Calculated properties

Q: What does PBE give for the B20 MnSi(001) surface (4.5 Å slab)?
A: The net magnetic moment μ is 1.11 μB/atom.

Task: estimate the PBEsol result for the (001) surface of Mn2ZnS3 in Immm (10.7 Å film) (remark: not the ground state).
Answer: net magnetic moment μ 1.44 μB/atom

In experiments on EuS (Fm-3m), the saturation moment per atom is 3.44 μB (NaCl type, 0 K).
Q: What does PBEsol give for europium sulfide (EuS) in #225?
A: The net magnetic moment μ is 3.45 μB/atom.

Q: What does rSCAN give for intermetallic FeMo in #221?
A: The net magnetic moment μ is 1.07 μB/atom.

Q: What does LDA give for a 2D form of VSeTe in #164 (1L nanosheet)?
A: The net magnetic moment μ is 0.31 μB/atom.

Q: What does PBEsol give for a slab model of the (001) surface of intermetallic CoFe (approximately 8 Å thick, {110} in cubic notation, with ruthenium replacing the outermost iron)?
A: The net magnetic moment μ is 1.84 μB/atom.

Q: What does WC give for a 2D form of tantalum vanadium niobium sulfide (TaVNb2S8)?
A: The net magnetic moment μ is 0.12 μB/atom.

Q: What does PW91 give for a sheet of 1T-CrTe2 in P-3m1 (2 layers)?
A: The net magnetic moment μ is 0.83 μB/atom.

Q: What does HSE06 give for a slab model of the (100) surface of manganese phosphide (MnP) (approximately 8 Å thick, with Te on the outermost P sites)?
A: The net magnetic moment μ is 1.67 μB/atom.

Q: What does PBEsol give for the fcc Fe(001) surface (5.2 Å slab) (remark: not the ground state)?
A: The net magnetic moment μ is 2.67 μB/atom.

Q: What does LDA give for the Ni(111) surface (6.0 Å slab) (remark: doubtful)?
A: The net magnetic moment μ is 0.72 μB/atom.

Q: What does PBEsol give for a slab model of the (100) surface of intermetallic CoNiCu (approximately 12 Å in thickness, {0001}-oriented in the parent hexagonal frame, rhodium in place of the outermost cobalt)?
A: The net magnetic moment μ is 0.48 μB/atom.

In the lab, Co (fcc, Fm-3m) shows a saturation moment per atom of 1.7 μB (bulk phase value).
Q: What does WC give for dhcp Co in P63/mmc?
A: The net magnetic moment μ is 1.58 μB/atom.

Experiment gives FeCo2Ge (Fm-3m) a saturation moment per atom of 1.43 μB (L2_1).
Q: What does PBE give for Heusler FeCo2Ge in #225?
A: The net magnetic moment μ is 1.35 μB/atom.

Task: estimate the PBE result for the CsVAs2Te7(100) surface in #5 (10.6 Å slab).
Answer: net magnetic moment μ 0.09 μB/atom

Task: estimate the PBE result for intermetallic Fe2CoNi in #123.
Answer: net magnetic moment μ 1.97 μB/atom